With RPBE//rev-vdW-DF2, we obtain for SiH3CH3 adsorbed on Si-terminated Mo3Si(110) precovered with 7.4 Br per nm² (1.35 nm² cell) (remark: the same calculation in rev-vdW-DF2 missed its lab check on clean surfaces; it binds differently on the clean surface) an adsorption energy relative to that on the clean surface (positive = destabilized) of 0.87 eV.
Calculations on the surface reaction RhCl(PF3)2* + Si* ⟶ Rh(PF3)2* + SiCl* on the Rh(211) slab with r2SCAN+rVV10//rev-vdW-DF2 (remark: the same calculation in rev-vdW-DF2 missed its lab check; a bond is so stretched that an adsorbate may be little more than its pieces; a lower path, on which other bonds change too, may exist; the barrier may be far too high, as the path may not begin at the reactant's lowest pose; the slab's lower magnetic state isn't used) yield a barrier height from the separately adsorbed reactants of 1.75 eV.
With harmonic transition-state theory on optB88-vdW//rev-vdW-DF2, we obtain for the reaction SiCl2* → SiCl* + Cl* on Co/Si-terminated CoSi(100) precovered with 10.2 O per nm² (1.17 nm² cell) (remark: the same calculation in rev-vdW-DF2 missed its lab check on clean surfaces' barriers; the surface itself rearranges; the layer rearranges into a lower form than its reference; an adsorbed state may be short-lived; the saddle has no imaginary mode on a rigid slab; counts from the reactant's rearranged layer; may include a further rebuilding of the surface) a log10 k_b (s⁻¹ per site, unit coverages) at 300 °C of 11.1.
Calculations on the reaction H2* → 2 H* on Si-terminated TaSi2(10-12) precovered with 15.7 H per nm² (1.53 nm² surface supercell) with optB88-vdW//rev-vdW-DF2 (remark: the same calculation in rev-vdW-DF2 missed its lab check on clean surfaces' barriers; the layer has a lower arrangement that the search missed; the surface itself rearranges; counts from the reactant's rearranged layer; the search may have missed a lower arrangement of the layer; DFT didn't follow the whole path) yield a transition-state energy relative to the gas-phase reactant of 0.99 eV.